gas-phase reaction Mg(dmp)2 → Mg(dmp) + dmp, dmp: 3-dimethylaminopropyl; r²SCAN-D4//PBE0-D3(BJ) (remark: not checked against measurements); ΔH_diss(298 K) of the bond: 292.5 kJ mol⁻¹
gas-phase reaction VOI3 → VOI2 + I; ωB97M(2)//PBE0-D3(BJ); ΔH_diss(298 K) of the bond: 244.4 kJ mol⁻¹
gas-phase reaction LiH → Li + H; ωB97M-V//PBE0-D3(BJ) (remark: not checked against measurements); ΔH_diss(298 K) of the bond: 247.4 kJ mol⁻¹; reaction Gibbs energy, Δ_rG, at T = 298 K and p = 1 bar: 223 kJ mol⁻¹; reaction Gibbs energy, Δ_rG, at T = 500 K and p = 1 bar: 205 kJ mol⁻¹; reaction Gibbs energy, Δ_rG, at T = 700 K and p = 1 bar: 187 kJ mol⁻¹
gas-phase reaction BMe2(CF3) → BMe2 + CF3; ωB97M-V//PBE0-D3(BJ) (remark: not checked against measurements); ΔH_diss(298 K) of the bond: 452.1 kJ mol⁻¹; reaction Gibbs energy, Δ_rG, at T = 298 K and p = 1 bar: 401 kJ mol⁻¹; reaction Gibbs energy, Δ_rG, at T = 500 K and p = 1 bar: 365 kJ mol⁻¹; reaction Gibbs energy, Δ_rG, at T = 700 K and p = 1 bar: 329 kJ mol⁻¹
the gas-phase reaction Nb(O)Me3 → Nb(O)Me2 + Me; r²SCAN-D4//PBE0-D3(BJ) (remark: not checked against measurements; a structure keeps a stray imaginary mode); ΔH_diss(298 K) of the bond: 288.4 kJ mol⁻¹
gas-phase reaction Hf(NMe2)(OMe)3 → Hf(OMe)3 + NMe2; r²SCAN-D4//PBE0-D3(BJ) (remark: not checked against measurements); ΔH_diss(298 K) of the bond: 346.4 kJ mol⁻¹
gas-phase reaction AgCl(SMe2) → AgCl + Me2S; ωB97M(2)//PBE0-D3(BJ) (remark: not checked against measurements); ΔH_diss(298 K) of the bond: 132.9 kJ mol⁻¹
gas-phase reaction IrCp(C4H6) → Ir(C4H6) + Cp, C4H6: butadiene; ωB97M(2)//PBE0-D3(BJ) (remark: not checked against measurements); ΔH_diss(298 K) of the bond: 564.5 kJ mol⁻¹
gas-phase reaction Ta(NEt)(OEt)3 → Ta(NEt)(OEt)2 + OEt; ωB97M(2)//PBE0-D3(BJ) (remark: not checked against measurements); ΔH_diss(298 K) of the bond: 474.5 kJ mol⁻¹
gas-phase reaction ZrFCl3 → ZrFCl2 + Cl; CCSD(T)//PBE0-D3(BJ) (remark: not checked against measurements); ΔH_diss(298 K) of the bond: 474.7 kJ mol⁻¹
gas-phase reaction InH(NMe2)2 → In(NMe2)2 + H; r²SCAN-D4//PBE0-D3(BJ) (remark: not checked against measurements); ΔH_diss(298 K) of the bond: 262.9 kJ mol⁻¹
gas-phase reaction TaCl4(acac) → TaCl3(acac) + Cl, acac: acetylacetonato; ωB97M(2)//PBE0-D3(BJ); ΔH_diss(298 K) of the bond: 371.5 kJ mol⁻¹
the gas-phase reaction PtCl2(tmeda) → PtCl2 + tmeda, tmeda: tetramethylethylenediamine; PBE0-D3(BJ) (remark: not checked against measurements; spin-orbit coupling is treated only roughly); ΔH_diss(298 K) of the bond: 298.2 kJ mol⁻¹; reaction entropy at 298 K and 1 bar: 201 J/(mol K)
gas-phase reaction ZrCp2F2 → ZrCp2F + F; CCSD(T)//PBE0-D3(BJ) (remark: not checked against measurements); ΔH_diss(298 K) of the bond: 574.9 kJ mol⁻¹
gas-phase reaction In(nacnac)3 → In(nacnac)2 + nacnac, nacnac: N,N'-dimethyl-2,4-pentanediiminato; PBE0-D3(BJ) (remark: not checked against measurements); ΔH_diss(298 K) of the bond: 328.6 kJ mol⁻¹; reaction entropy at 298 K and 1 bar: 258 J/(mol K)
gas-phase reaction GeH2(NMe3) → GeH2 + NMe3; ωB97M(2)//PBE0-D3(BJ) (remark: not checked against measurements); ΔH_diss(298 K) of the bond: 122.6 kJ mol⁻¹